First-principles data

According to HSE06, the Ti-vacancy pair (Ti_Zr–V_O) in m-zirconium oxide (charge state -1, total spin 1/2, O site with CN = 3 (avg. O–Zr 2.09 Å), point group ≈ C1) has a spin population summed over all O atoms of 0.06 electrons, a spin population summed over all Ti atoms of 1.09 electrons and a spin population summed over all Zr atoms of -0.15 electrons.